transition-state theory with Eckart tunneling on PW6B95-D3(BJ)//ωB97X-D3(BJ) gives the reaction of SiH2Cl2 with CH3OH to form SiH2ClOCH3 and HCl in the gas phase (remark: the same calculation in ωB97M-V missed its lab check on rates; part of the path wasn't followed, so the barrier may be higher) a log10 of the rate constant in cm³ molecule⁻¹ s⁻¹ (100 °C, high-pressure limit) of -20.0, a log10 of the rate constant in cm³ molecule⁻¹ s⁻¹ (200 °C, high-pressure limit) of -18.8, a log10 of the rate constant in cm³ molecule⁻¹ s⁻¹ (300 °C, high-pressure limit) of -17.9 and a log10 of the rate constant in cm³ molecule⁻¹ s⁻¹ (400 °C, high-pressure limit) of -17.3.

r2SCAN predicts that diffusion of interstitial Mo in tantalum disilicide [P6_222] has a Bader charge of Mo (in the lowest state) of -1.12 e, a magnetic moment of Mo (in the lowest state) of 0.0 μB, a relaxation volume (in the lowest state) of 25.9 Å³, a shortest Mo-Si distance (in the lowest state) of 2.24 Å and a shortest Mo-Ta distance (in the lowest state) of 2.62 Å.